With RPBE//r2SCAN+rVV10, we obtain for the reaction Pb (adatom) + Ge (top layer) → Pb (top layer) + Ge (adatom) (an adatom's exchange into the top layer) on clean Si(001)-2x1, Ge top layer (2.36 nm² cell) (remark: not checked against measurements) an energy change of the reaction of 0.76 eV and a reaction energy to the product, at the best site found of 0.36 eV.
With rev-vdW-DF2//r2SCAN+rVV10, we obtain for the reaction PH2* → PH* + H* (decomposition of an adsorbed fragment; the group's H moves to a surface As atom that is three or more bonds from its site, and its P atom bonds to a surface Ga atom that is two bonds from its site) at a threefold atom at the trench's edge and the dimer atom that it bears (Ga-PH2 and As-H) on GaAs (001) (beta2(2x4) reconstruction, otherwise clean) (2.55 nm² cell) (remark: not checked against measurements) an energy change of the reaction of 0.84 eV.
Calculations on the reaction Si-CH3 + NH3 → Si-NH2 + CH4 of one molecule with one Si-CH3 bond in organosilica glass (SiCOH) with Si:CH3 = 3:1 (model composition Si₃₀C₁₀O₅₅H₃₀) (at one 1.83 Å bond picked as typical, with the attacked Si bonded to 3 O and 1 C, and the leaving C to 3 H and 1 Si at angles of 109°, 111° and 112° to the bond) with r2SCAN+rVV10 (remark: this method missed its lab check on reaction energies; the glass is a bond-switching model) yield a ΔE_rxn (vs. free molecule + empty glass, by-product removed to the gas phase, negative = favourable) of -0.68 eV.
With rev-vdW-DF2, we obtain for the decomposition of surface-bound CH₂CHCC to surface-bound CHCHCC and hydrogen adatom on Mo(321) (remark: not checked against measurements) a ΔrE for separately adsorbed species of -0.38 eV.
With HSE06-D3(BJ)//r2SCAN+rVV10, we obtain for the reaction Si-H* + Si2Cl6 → Si-Si(SiCl3)Cl2* + HCl on Si(100)-(2×1):H with one H per dimer atom (1.18 nm² cell) (remark: not checked against measurements) an energy of the adsorbed products relative to the separated reactants of 0.01 eV, a reaction energy from the separated reactants to the separated products of 0.03 eV and an energy required to desorb the gaseous product of 0.01 eV.
Calculations on the reaction RuO4 → RuO4* (in which the surface's Si-N bond parts) at a full inhibitor layer of butylamine (bound by BuNH2 → C4H11N*; 1.7 per nm²), less one molecule per cell, on a-Si₃N₄ with 4.3 NH₂/nm² and 4.3 NH/nm² (1.16 nm² cell) with optB88-vdW//r2SCAN+rVV10 (remark: not checked against measurements; its edge-sharing tetrahedra may be unusually reactive; one patch of a glass that a learned potential made; other bonds change too; the slab has a lower form) yield an energy of the adsorbed products relative to the separated reactants of -0.44 eV.
Calculations on bond scission in adsorbed SiHF₃ yielding SiHF₂* + F* on the Si/Ti-terminated (131) plane of the C54 polymorph of TiSi₂ (Miller indices for a < b < c) with optB88-vdW//rev-vdW-DF2 (remark: not checked against measurements) yield a ΔrE for separately adsorbed species of -0.72 eV.
Calculations on the reaction CCCH2CH(O)O* → CCCHCH(O)O* + H* on W(110) with RPBE//rev-vdW-DF2 (remark: not checked against measurements) yield a ΔrE for separately adsorbed species of 0.31 eV.
With HSE06-D3(BJ)//r2SCAN+rVV10, we obtain for the reaction SbH3(g) → SbH2* + H* (dissociative adsorption) at neighbouring atoms of two dimers in one row (bare Ge and bare Ge) on bare silicon (001) wafer surface, 2×1 reconstructed (2.36 nm² cell) (remark: not checked against measurements) an E(product) − E(separated reactants) of -2.01 eV.
Calculations on the reaction [C2H5O]* + HfCl4 → Cl* + [C2H5O]HfCl3 at a full inhibitor layer of ethanol (bound by EtOH + OH* → C2H5O* + H2O; 5.9 per nm²), less one molecule per cell, on amorphous HfO₂ with 6.7×10¹⁴ OH/cm² (1.19 nm² cell) with HSE06-D3(BJ)//r2SCAN+rVV10 (remark: not checked against measurements; one patch of a glass that a learned potential made; the separated products may be too high) yield a reaction energy from the separated reactants to the separated products of -0.49 eV.
Calculations on the reaction MoO(NH)(OH)* + H* → MoO(NH)* + H2O* on Mo/N-terminated β-Mo2N(001) with rev-vdW-DF2 (remark: this method puts whole depositions too far uphill) yield a ΔrE for separately adsorbed species of 0.62 eV.
Calculations on splitting of chemisorbed CH₃NCH₂ into adsorbed CH₃NCH and a hydrogen adatom on Si-terminated Mo₃Si(110) with rev-vdW-DF2 (remark: not checked against measurements) yield a ΔrE for separately adsorbed species of 0.36 eV.
Calculations on splitting of chemisorbed SiH₂F into adsorbed SiHF and a hydrogen adatom on Si-terminated NbSi₂(101̄2) with RPBE//rev-vdW-DF2 (remark: not checked against measurements; the surface itself rearranges) yield a ΔrE for separately adsorbed species of -0.31 eV.
Calculations on the etch step *RuF4 + *F → RuF5(g) (the Ru is an adatom, and takes F from the terrace) on Ru(0001) with 4.0 F per nm² on its terrace (1.01 nm² cell) with rev-vdW-DF2//r2SCAN+rVV10 (remark: not checked against measurements; its electronic state is in doubt; the initial surface has a lower form) yield an energy change of the surface reaction up to the adsorbed products, without desorption of 0.29 eV and a ΔE_rxn with the product adsorbed in its lowest-energy form found of 0.22 eV.
With ωB97M-V//r2SCAN+rVV10, we obtain for the reaction Hf(NEtMe)4 → Hf(NEtMe)3* + NEtMe* (dissociative adsorption) on bare m-ZrO₂(1̄11) (1.33 nm² cell) (remark: not checked against measurements) an E(product) − E(separated reactants) of -3.24 eV and a reaction energy at the most stable site found, from separated reactants to product of -4.23 eV.
With rev-vdW-DF2//r2SCAN+rVV10, we obtain for the reaction O-H* + Hf(NMe2)4 → O-Hf(NMe2)3* + HNMe2 (first ligand exchange) on TiN(111), with a full layer of O in the places of the next N, and H on one O in three (0.93 nm² cell) (remark: not checked against measurements) a ΔE_rxn from the separated reactants to the separated products, at the most favourable site found of -1.64 eV.
Calculations on the reaction [C6H5N]H* + MoO2Cl2 → [C6H5N]MoO2Cl* + HCl at a full inhibitor layer of aniline (bound by aniline → C6H6N* + ½ H2; 2.0 per nm²) on Co(0001) (clean surface) (1.47 nm² cell) with optB88-vdW//r2SCAN+rVV10 (remark: not checked against measurements; the separated products may be too high) yield a reaction energy from the separated reactants to the separated products of -1.19 eV.
With HSE06-D3(BJ)//r2SCAN+rVV10, we obtain for the reaction O-H* + Ru(PhEt)(Et-chd) → O-Ru(PhEt)(Et-chd·H)* (Ru(PhEt)(Et-chd) = (1-ethyl-1,4-cyclohexadiene)(ethylbenzene)ruthenium) on amorphous Al₂O₃ with 7.2×10¹⁴ OH/cm² (1.11 nm² cell) (remark: not checked against measurements; one patch of a glass that a learned potential made; the slab has a lower form) an energy of the adsorbed products relative to the separated reactants of -0.25 eV.
With optB88-vdW//rev-vdW-DF2, we obtain for the cleavage of surface-bound NO into adsorbed N and O atoms on the Ru/Si-terminated (110) facet of RuSi (isostructural with CsCl) (remark: not checked against measurements) a ΔrE for separately adsorbed species of -1.77 eV.
With optB88-vdW//r2SCAN+rVV10, we obtain for the reaction butanal → C4H8O(CH3)* (in which the surface's Si-C bond parts, with what it took from the surface in brackets) on methylated a-SiO₂ representing SiOCH, with surface densities of 2.8 nm⁻² for Si-CH₃ and 1.4 nm⁻² for OH (1.45 nm² cell) (remark: not checked against measurements; one patch of a glass that a learned potential made; the slab may have a lower form) an energy of the adsorbed products relative to the separated reactants of -1.63 eV.
With RPBE//rev-vdW-DF2, we obtain for the reaction Ti(CH3)2(Cp)* → Ti(CH3)2* + (Cp)* on Al-terminated Al3Ti(110) (remark: this method puts whole depositions too far uphill) a ΔrE for separately adsorbed species of 0.47 eV.
With r2SCAN+rVV10//rev-vdW-DF2, we obtain for splitting of chemisorbed CH₃CH₂CH into adsorbed CH₃CH₂C and a hydrogen adatom on Al-terminated Al₃Ta(110) (remark: not checked against measurements) a ΔrE for separately adsorbed species of 0.60 eV.
Calculations on the step with initial state cyclo[CCCH₂CH₂CH(O)CCHCH₂]* and final state CCHCH₂CCCH₂CH₂CHO* on Ir (211) with RPBE//rev-vdW-DF2 (remark: not checked against measurements) yield a ΔrE for separately adsorbed species of -0.81 eV.
Calculations on the decomposition of surface-bound CH₃C(C)OH to surface-bound CH₃C(C)O and hydrogen adatom on Rh(111) with RPBE//rev-vdW-DF2 (remark: not checked against measurements) yield a ΔrE for separately adsorbed species of 0.22 eV.
With r2SCAN+rVV10//rev-vdW-DF2, we obtain for NH* + O* → OH* + N* on Ni(111) (remark: not checked against measurements) a ΔrE for separately adsorbed species of 0.40 eV.
Calculations on splitting of chemisorbed CH₂CH into adsorbed CH₂C and a hydrogen adatom on Al-terminated RuAl(100) with optB88-vdW//rev-vdW-DF2 (remark: not checked against measurements) yield a ΔrE for separately adsorbed species of 0.76 eV.
With RPBE//r2SCAN+rVV10, we obtain for the reaction Ru(chd)(CO)3 → C9H7O3Ru* + H* (by C-H scission; Ru(chd)(CO)3 = tricarbonyl(1,3-cyclohexadiene)ruthenium) on Pt(111) (clean surface) (1.07 nm² cell) (remark: not checked against measurements; its electronic state is in doubt; other bonds change too) a reaction energy from the separated reactants to the adsorbed products, with the surface annealed of -0.32 eV.
With RPBE//r2SCAN+rVV10, we obtain for the reaction In (adatom) + Ga (top layer) → In (top layer) + Ga (adatom) (an adatom's exchange into the top layer) on GaN(112̄0) clean surface (1.14 nm² cell) (remark: not checked against measurements) an energy change of the reaction of 1.22 eV.
With rev-vdW-DF2, we obtain for the reaction Co(Me-amd)2* → Co(Me-amd)* + Me-amd* on Si-terminated CoSi2(111) (Me-amd: N,N'-dimethylacetamidinate) (remark: this method puts whole depositions too far uphill) a ΔrE for separately adsorbed species of -1.07 eV.
With rev-vdW-DF2, we obtain for the NO(a) → N(a) + O(a) dissociation step on the Cu(111) facet (remark: not checked against measurements) a ΔrE for separately adsorbed species of -0.16 eV.
With ωB97M-V//r2SCAN+rVV10, we obtain for the reaction C4H9S* + H2 → BuSH + H* at a full inhibitor layer of butanethiol (bound by BuSH + OH* → C4H9S* + H2O; 5.6 per nm²) on Cu₂O(100) with 5.6 bridging OH/nm² (model of native copper oxide) (1.43 nm² cell) (remark: r2SCAN+rVV10 missed its lab check on layers' densities and losses) an energy of the adsorbed products relative to the separated reactants of 1.41 eV, a reaction energy from the separated reactants to the separated products of 1.73 eV and an energy required to desorb the gaseous product of 0.32 eV.
With optB88-vdW//rev-vdW-DF2, we obtain for the reaction AlCpCl* → Al(Cp)* + Cl* on Al/Sc-terminated Al3Sc(111) (remark: this method puts whole depositions too far uphill) a ΔrE for separately adsorbed species of -0.01 eV.